La₂Zr₂O₅SeS in I4mm by HSE → computed band gap 3.0 eV